Simulation summary

Crystal	Symmetry	Case	Method	Remark	Result
trigonal Pd2In3 (11-20)	P-3m1	film thickness 6.8 Å	PBEsol	-	calculated band gap 0.00 eV
V8Pd	I4/mmm	-	MACE-MPA-0 (machine-learned potential)	-	formation energy -0.07 eV/atom
LaScGa2	P4/mmm	-	r2SCAN	-	density of states within about 0.4 eV of the Fermi level 0.579 states/eV per atom
tetragonal Mg5S4Se (100)	I4/mmm	film thickness 5.6 Å	HSE06	-	ionization potential 4.49 eV
rhombohedral Ta3Mo5	R3m	-	r2SCAN	-	density of states within about 0.4 eV of the Fermi level 0.567 states/eV per atom
rhombohedral AuBi2Sb	R-3m	-	SevenNet-l3i5 (machine-learned potential)	-	volume 29.2 Å³/atom
cubic BeZn3S4	P-43m	substitutional cadmium on the zinc site (Cd_Zn), 1/12 substitution	LDA	-	calculated widest gap near the Fermi level 2.422 eV; calculated gap between filled and empty levels 2.422 eV
tetragonal CdSn4Te5 (100)	I4/m	film thickness 4.9 Å	HSE06	doubtful: it includes the strain energy of another functional's geometry	surface energy 0.25 J/m2
monoclinic NbMo5 (010)	C2/m	film thickness 4.5 Å	HSE06	-	work function 4.43 eV
tetragonal Sr2HfSnO6	I4/m	-	PBEsol	-	static dielectric constant 23.8
triclinic Ta2Mo13	P-1	-	PBEsol	-	density of states within about 0.4 eV of the Fermi level 0.565 states/eV per atom
La2Cr4Si3GeC2	I4mm	-	PBEsol	-	energy of mixing from LaCr2Si2C and LaCr2Ge2C in the P4/mmm structure -0.123 meV/atom; Poisson's ratio (Hill average) 0.196; longitudinal speed of sound in a polycrystal 7.057 km/s; transverse speed of sound in a polycrystal 4.338 km/s; elastic Debye temperature 587.4 K
rhombohedral Ga4PAsSb2	R3m	-	vdW-DF-cx	-	density of states within about 0.4 eV of the Fermi level 0.048 states/eV per atom
tetragonal Sr2CoO2Cl2	I4/mmm	neutral missing chlorine atom (v_Cl), supercell size: 35 atoms	HSE06	doubtful: the run may have ended in a false, metastable or unconverged electronic or spin state	density of states within about 0.4 eV of the Fermi level 0.044 states/eV per atom; spin polarisation near the Fermi level 10.24 %; net spin moment of the cell 16 μB; largest spin moment on one atom 2.687 μB
rhombohedral GaAlS3	R32	substitutional selenium on the sulfur site (Se_S) (site 1 of 2), 1/24 substitution	PBEsol	-	substitution energy 0.50 eV
orthorhombic ZnAlNO	Pca21	-	mBEEF	doubtful: it includes the strain energy of another functional's geometry	formation energy -1.68 eV/atom